We ran r2SCAN on r2SCAN+rVV10 geometries on a W atom (in F5W; bonded to 5 F, and to Pt of the surface) of the adsorbed product of the step WF6 → WF5* + F* on Pt(111) (clean surface) (0.94 nm⁻² coverage) (remark: the program warned about the relaxation's electronic state; the product may have lower forms) and found that its Bader charge of W (ground state) is 3.10 e, its Bader charge of W (with the core hole, counting its charge) is 2.71 e and its adsorbate's gain of Bader electrons with the core hole (which overstates the charge transfer) is 1.14.
When interstitial W in amorphous HfO2 (defect charge +2, energetically preferred site of each cell, arithmetic mean over cells) is calculated with r2SCAN (remark: a learned potential made the glass), the Bader charge of W is 1.62 e and the net spin moment is 1 μB.